Calculated properties

crystal	system	theory	result
gaseous Zn(SMe)2	-	PBE0-D3(BJ)	dipole moment of the molecule, μ 1.91 D; energy of the highest occupied molecular orbital -6.82 eV; theoretical H-L gap 5.90 eV; ZPVE 204.9 kJ mol⁻¹; S° at T = 298 K 394 J/(mol K); harmonic ν̃ of the most intense IR band 474 cm⁻¹
gaseous PbI2	-	PBE0-D3(BJ)	dipole moment of the molecule, μ 3.63 D; energy of the highest occupied molecular orbital -7.27 eV; theoretical H-L gap 3.99 eV; ZPVE 2.3 kJ mol⁻¹; S° at T = 298 K 348 J/(mol K); harmonic ν̃ of the most intense IR band 163 cm⁻¹
gaseous Cu(acac)(NMe3)	acac: acetylacetonato	PBE0-D3(BJ)	dipole moment of the molecule, μ 3.40 D; energy of the highest occupied molecular orbital -4.92 eV; theoretical H-L gap 4.48 eV; ZPVE 618.7 kJ mol⁻¹; S° at T = 298 K 518 J/(mol K); harmonic ν̃ of the most intense IR band 1662 cm⁻¹
gaseous Ge(NH2)2	-	PBE0-D3(BJ)	dipole moment of the molecule, μ 1.29 D; energy of the highest occupied molecular orbital -7.00 eV; theoretical H-L gap 6.24 eV; ZPVE 132.8 kJ mol⁻¹; S° at T = 298 K 295 J/(mol K); harmonic ν̃ of the most intense IR band 308 cm⁻¹
gaseous ZrC10H27N3Si, the monomer of Zr2(C6H15NSi)2(NMe2)4 (C6H15NSi has SMILES CC(C)(C)[Si](C)(C)[N-2])	from the crystal with space group P21/c, 2 formula units per primitive cell	rev-vdW-DF2	magnitude of the molecular dipole 3.60 D; lowest harmonic wavenumber 23 cm⁻¹
gaseous TiCp2(NEt2)2	-	PBE0-D3(BJ)	dipole moment of the molecule, μ 0.13 D; energy of the highest occupied molecular orbital -5.13 eV; theoretical H-L gap 4.05 eV; ZPVE 1181.3 kJ mol⁻¹; S° at T = 298 K 640 J/(mol K); harmonic ν̃ of the most intense IR band 823 cm⁻¹
gaseous GeEt4	-	PBE0-D3(BJ)	dipole moment of the molecule, μ 0.00 D; energy of the highest occupied molecular orbital -7.40 eV; theoretical H-L gap 7.16 eV; ZPVE 687.2 kJ mol⁻¹; S° at T = 298 K 489 J/(mol K); harmonic ν̃ of the most intense IR band 3035 cm⁻¹
isolated neutral Rb–Zr diatomic system	lowest state identified, negative values mean the zirconium end is negative	scalar-relativistic r²SCAN	μ at 1.3 Å separation -0.20 D; μ at 1.4 Å separation -0.26 D; μ at 1.5 Å separation -0.46 D; μ at 1.6 Å separation -0.85 D; μ at 1.8 Å separation -1.78 D; μ at 2 Å separation -2.83 D